{"compound": "Sr2Ni4Ga3", "space_group": "Cmce, No. 64", "method": "r2SCAN", "DOS at E_F [per eV per atom]": 0.52}